DFT results

With transition-state theory on rev-vdW-DF2//r2SCAN+rVV10, we obtain for the reaction Ru(tmm)(CO)3 → C7H5O3Ru* + H* (by C-H scission; Ru(tmm)(CO)3 = tricarbonyl(trimethylenemethane)ruthenium) on bare W(110) (1.13 nm² cell, gas at 10 Pa) (remark: this method missed its lab check on sticking probabilities; the adsorbed molecule has a nearly broken bond) a log₁₀ of the net reaction rate per surface site (s⁻¹) at 150 °C, side reactions ignored of 4.2, a log₁₀ of the net reaction rate per surface site (s⁻¹) at 250 °C, side reactions ignored of 4.2, a log₁₀ of the net reaction rate per surface site (s⁻¹) at 350 °C, side reactions ignored of 4.1 and a log₁₀ of the net reaction rate per surface site (s⁻¹) at 450 °C, side reactions ignored of 4.1. With transition-state theory on rev-vdW-DF2//r2SCAN+rVV10, we obtain for the reaction [C2H2N3]H* + HfCp(NMe2)3 → [C2H2N3]Hf(C5H5)(NMe2)2* + HNMe2 (HfCp(NMe2)3 = (cyclopentadienyl)tris(dimethylamido)hafnium) at a full inhibitor layer of 1,2,4-triazole (bound by triazole → C2H3N3*; 3.8 per nm²) on bare Ru(0001) (1.57 nm² cell, gas at 10 Pa) (remark: not checked against measurements; with estimated vibrations) a log₁₀ of the net reaction rate per surface site (s⁻¹) at 150 °C, side reactions ignored of -16.6, a log₁₀ of the net reaction rate per surface site (s⁻¹) at 250 °C, side reactions ignored of -14.8 and a log₁₀ of the net reaction rate per surface site (s⁻¹) at 350 °C, side reactions ignored of -13.5. With transition-state theory on HSE06-D3(BJ)//r2SCAN+rVV10, we obtain for the reaction O-H* + Ru(EtCp)(dmpd) → O-Ru(EtCp)* + Hdmpd (Ru(EtCp)(dmpd) = (2,4-dimethylpentadienyl)(ethylcyclopentadienyl)ruthenium) at a full inhibitor layer of bis(dimethylamino)dimethylsilane (bound by SiMe2(NMe2)2 + H* → SiC4H12N* + C2H7N; 2.1 per nm²), less one molecule per cell, on amorphous SiO2 with 4.1 OH per 100 Å² of surface (1.45 nm² surface unit cell, gas-phase pressure of 10 Pa) (remark: not checked against measurements; from a constrained structure, not a true saddle; one patch of a glass that a learned potential made; the reference layer relaxed to a lower form; the slab has a lower form; with estimated vibrations) a log₁₀ of the net reaction rate per surface site (s⁻¹) at 150 °C, side reactions ignored of -7.1, a log₁₀ of the net reaction rate per surface site (s⁻¹) at 250 °C, side reactions ignored of -5.0 and a log₁₀ of the net reaction rate per surface site (s⁻¹) at 350 °C, side reactions ignored of -4.2. Calculations on the reaction [C2H3O2]* + MoO2Cl2 → Cl* + [C2H3O2]MoO2Cl at a full inhibitor layer of acetic acid (bound by AcOH + NH2* → C2H3O2* + NH3; 4.3 per nm²) on amorphous Si3N4 with 4.3 NH2 and 4.3 NH per nm² (1.16 nm² cell, gas at 10 Pa) with transition-state theory on rev-vdW-DF2//r2SCAN+rVV10 (remark: not checked against measurements; from a constrained structure, not a true saddle; its edge-sharing tetrahedra may be unusually reactive; one patch of a glass that a learned potential made; the slab has a lower form; with estimated vibrations) yield a log₁₀ of the net reaction rate per surface site (s⁻¹) at 250 °C, side reactions ignored of -10.5, a log₁₀ of the net reaction rate per surface site (s⁻¹) at 400 °C, side reactions ignored of -8.2 and a log₁₀ of the net reaction rate per surface site (s⁻¹) at 550 °C, side reactions ignored of -6.7.